Calculated properties

diamond cubic elemental silicon, pair made of substitutional Se and H at an interstitial site, charge +1, C3v symmetry, local vibrational mode: the highest of 2, mainly a stretch of Si-H; HSE06 at r2SCAN's lattice; ω_harm (64-site cell, 1 k-point): 1942 1/cm
amorphous InGaZnO₄ surface model (OH coverage = 6.9 nm⁻²), band of the O-H stretch of hydrogen-bonded OH bonded to Ga and In (one mode per cell), 1.2 nm² cell; PBEsol (remark: such values missed their lab check in r2SCAN+rVV10; one small patch, and a learned potential made the glass); band position (harmonic approximation): 3112 1/cm
(101)-oriented alpha-cristobalite SiO₂ with 4.9 Q3 Si-OH surface sites per nm², band of the O-H stretch of OH bonded to Hf (the highest in wavenumber of 3 such; one mode per cell) at the reacting site before the step Hf-O-H* + SiH3(NiPr2) → Hf-O-SiH3* + HNiPr2 (earlier: HfCl4 binds at O-H and loses Cl as HCl, then H2O replaces the grafted group's Cl with OH, releasing HCl (three times)), 1.6 nm² cell; r2SCAN+rVV10 (remark: such values missed their lab check in r2SCAN+rVV10); band position (harmonic approximation): 3928 1/cm; anharmonic frequency (Morse estimate): 3743 1/cm; ν̃_harm with H replaced by ²H: 2864 1/cm
gaseous WO3⁻, doublet, anion of: tungsten trioxide; ωB97X-D3(BJ); harm. freq. (mode 1/6, ascending): 146 1/cm; harm. freq. (mode 2/6, ascending): 305 1/cm; harm. freq. (mode 3/6, ascending): 307 1/cm; harm. freq. (mode 4/6, ascending): 919 1/cm; harm. freq. (mode 5/6, ascending): 919 1/cm; harm. freq. (mode 6/6, ascending): 992 1/cm
wurtzite gallium mononitride (P6₃mc), pair made of a P-on-N substitution and H at an interstitial site, charge +1, Cs symmetry, local vibrational mode: the 3rd highest of 6 found about its light atoms; r²SCAN (remark: the structure may be metastable in r2SCAN; may lie within the host's longitudinal optical band); harmonic wavenumber ν̃: 752 1/cm
bixbyite yttrium sesquioxide, pair made of an Al-on-Y substitution and a Zr-on-Y substitution, charge -1, C1 symmetry, local vibrational mode: the only one found about its light atoms, mainly a stretch of O-Al; RPBE at r2SCAN's lattice (remark: its lab check passed, but had no case like this; the structure may be metastable in r2SCAN); harmonic wavenumber ν̃: 642 1/cm
monoclinic HfO2 (P21/c), Si on Hf's site next to interstitial O, charge 0, at a 4-fold site of O, C1 symmetry, local vibrational mode: the highest of 2, mainly a stretch of O-O; RPBE at r2SCAN's lattice (remark: its lab check passed, but had no case like this); harmonic wavenumber ν̃: 936 1/cm
4H-SiC (P63mc), Cl on C's site next to interstitial H, 4H polytype, charge +2, Cs symmetry, local vibrational mode: the 2nd highest of 3, a bend or wag of H across its bond to Si; PBEsol at r2SCAN's lattice (remark: the structure may be metastable in r2SCAN); harmonic wavenumber ν̃: 1352 1/cm